1. wurtzite gallium nitride, ruthenium dopant on a gallium site, charge 0, spin 1/2, about Cs symmetry: DD-PBE0 on HSE06 geometries combined contribution of all gallium atoms to the net spin magnetisation 0.07 electrons, combined contribution of all nitrogen atoms to the net spin magnetisation 0.24 electrons, combined contribution of all ruthenium atoms to the net spin magnetisation 0.69 electrons